pseudobrookite-type Sc2TiO5, +0.8% biaxial strain parallel to (001)
functional: HSE06
calculated VBM–CBM gap: 4.9 eV

C4H12Sb10S8 (space group P-1), at 2 GPa
functional: HSE06+D3
remark: doubtful: the cell isn't fully relaxed
calculated VBM–CBM gap: 1.3 eV